Computed values

When a Pd atom occupying an Ag lattice site (PdAg) in cubic AgInNi4 (space group #216) (on 1 of 4 sublattice sites) is calculated with vdW-DF3-opt1 (remark: not the ground state; doubtful), the density of states within about 0.4 eV of the Fermi energy is 1.022 states/eV per atom.
When an In atom occupying an Au lattice site (InAu) (site 1 of 3) in orthorhombic AlAu3Y4 (space group #25) (on 1 of 12 sublattice sites) is calculated with r²SCAN+SOC, the density of states within about 0.4 eV of the Fermi energy is 0.721 states/eV per atom.
We ran DFT (PBEsol) on a (111) slab of IrRh3 (around 11 Å in thickness) and found that its unit-cell parameter a is 5.362 Å, its mean nearest-neighbour (NN) spacing is 2.649 Å and its separation of the outermost nuclei along the surface normal is 8.685 Å.
When a neutral Cl vacancy defect (VCl) in orthorhombic Ba3Cl2Si (space group #71) (periodic cell with 30 atoms) is calculated with DFT (r2SCAN), the calculated HOMO-LUMO gap is 0.000 eV.